When a (100) slab of pyrite-type RuS₂ (No. 205) (outermost layer S, subsurface Ru, from the bulk band edges) is calculated with r2SCAN, the electron affinity (EA) is 4.54 eV.
We ran r²SCAN+rVV10 on the (001) surface of MgCdZn2Se4 (I-42m) (ending in half a plane of Zn over 2 Se, from the bulk band edges) and found that its electron affinity (EA) is 4.03 eV.
When a (100) slab of Zn₂GaO₂N (No. 36) (outermost layer ZnO, subsurface GaN, from the bulk band edges) is calculated with HSE06, the electron affinity (EA) is 3.79 eV.
When the (0001) surface of Sc2O2S (P63/mmc) (ending in O over Sc, from the bulk band edges) is calculated with r2SCAN, the electron affinity (EA) is 3.17 eV.
We ran HSE06 on a (001) slab of Ca₂MgWO₆ (No. 14) (outermost layer 2 O, subsurface MgW, from the bulk band edges) and found that its electron affinity (EA) is 2.78 eV.
We ran HSE06 on a (111̄) slab of RbSm(CO₃)₂ (No. 15) (outermost layer SmCO₃, subsurface O, from the bulk band edges) (remark: 4f levels left out) and found that its electron affinity (EA) is 0.79 eV.
When a (101̄2) slab of RbScCr₂O₈ (No. 164) (outermost layer O, subsurface O and CrO₂, from the bulk band edges) is calculated with r2SCAN, the electron affinity (EA) is 5.29 eV.
When the (100) surface of columbite-type MgV2O6 (Pbcn) (ending in O over V, from the bulk band edges) is calculated with r2SCAN, the electron affinity (EA) is 5.65 eV.